Calculated properties

Q: What does DFT-PBEsol give for B20 GeRu (+1% uniaxial strain along [110])?
A: The mean atomic volume is 14.1 Å³ per atom.